{"compound": "melt-quenched amorphous InGaZnO4 (quench rate 270 K/ps)", "system": "In atom (bonded to 6 O; 2.69 Å from the defect) at an O vacancy (charge +2; the missing O was bonded to 3 In and 1 Ga; nearest metals In at 2.2 Å, In at 2.3 Å, Ga at 2.3 Å, In at 2.7 Å and In at 3.4 Å)", "method": "HSE06 on r2SCAN geometries", "remark": "such values missed their lab check, which had only other elements; a learned potential made the glass; the structure isn't a minimum in HSE06", "quadrupole coupling C_Q of ¹¹⁵In [MHz]": -158}